Computed values

La11Mg9Pd4 (Cmmm) was studied in r²SCAN, where its La 5d projected DOS at the Fermi level (states/eV per La atom) equals 1.26, its La 4f projected DOS at the Fermi level (states/eV per La atom) equals 0.11 and its Pd 4d projected DOS at the Fermi level (states/eV per Pd atom) equals 0.10.
Within r²SCAN, ReAl12 (Im-3, No. 204) is found to have a Re 5d projected DOS at the Fermi level (states/eV per Re atom) of 0.28 and an Al 3p projected DOS at the Fermi level (states/eV per Al atom) of 0.13.